DFT results

r2SCAN+rVV10 predicts that TlNbOBr4 (C2, No. 5) has a mass per unit volume of 5.55 g/cc, an energy above the convex hull of competing phases of -24 meV atom⁻¹ and an atomisation energy per atom of 3.97 eV/atom.